r2SCAN+rVV10 run on rhombohedral B(10-11)/trigonal SnSe2(0001) finished: separation work = 1.53 J m-2, interfacial dipole energy = 0.32 eV
r2SCAN+rVV10 run on tetragonal NbAs(001)/tetragonal NaMgAs(001) (remark: this method failed a lab check: work of separation) finished: separation work = 0.44 J m-2
r2SCAN+rVV10 run on Cmcm Pd3S(001) on Fd-3m Gd2Sn2O7(110) (remark: this method failed a lab check: work of separation) finished: separation work = 0.83 J m-2
r2SCAN+rVV10 run on tetragonal NbAs(001)/cubic LaSe(100) (remark: the work of separation and contact potential missed their lab checks) finished: separation work = 1.35 J m-2, shortest nearest-neighbor distance across the interface = 2.89 angstrom, work function difference (NbAs minus LaSe) = 2.11 eV